First-principles data

When CaPTe3 in R-3, no. 148 is calculated with r²SCAN+rVV10, the magnetic moment per atom is 0.00 μB per atom.
We ran r2SCAN on Sr2MnTaO6 in I4/m, no. 87 and found that its magnetic moment per atom is 0.00 μB per atom.
When PtSnGe in P21 is calculated with r2SCAN, the magnetic moment per atom is 0.00 μB per atom.
We ran HSEsol on NbRuBi in F-43m, no. 216 and found that its magnetic moment per atom is 0.00 μB per atom.
When ordered Ba0.5Sr0.5MgTaN3 in P2_1/m, no. 11 is calculated with r2SCAN, the magnetic moment per atom is 0.00 μB per atom.
We ran r2SCAN on MgAl2SiN4 in Pmn21 and found that its magnetic moment per atom is 0.00 μB per atom.
When ScHfCuAl3 in R3m, no. 160 is calculated with r2SCAN (remark: the magnetic order is undecided), the magnetic moment per atom is 0.16 μB per atom.
When Th3As5S in C2/m is calculated with r2SCAN, the magnetic moment per atom is 0.00 μB per atom.
We ran HSE06 on ZnBeGe2N4 in Pmn2_1, no. 31 and found that its magnetic moment per atom is 0.00 μB per atom.
When TlCu3S2 in P-3m1, no. 164 is calculated with r²SCAN+rVV10, the magnetic moment per atom is 0.00 μB per atom.
We ran HSE06 on Rb2Zn2O3 in P2_1/c, no. 14 and found that its magnetic moment per atom is 0.00 μB per atom.
We ran r²SCAN+rVV10 on ordered Mg0.2Cd0.8S in I-4, no. 82 and found that its magnetic moment per atom is 0.00 μB per atom.
We ran r2SCAN on BeAl4B2O10 in P2_1/c, no. 14 and found that its magnetic moment per atom is 0.00 μB per atom.
We ran r2SCAN on Np4Zr5C5N4 in I4/mmm and found that its magnetic moment per atom is 0.00 μB per atom.
We ran HSEsol on MgAl2GeN4 in Cmmm and found that its magnetic moment per atom is 0.00 μB per atom.
We ran r²SCAN+rVV10 on K2Ir5In2Sn8 in P-3m1, no. 164 and found that its magnetic moment per atom is 0.00 μB per atom.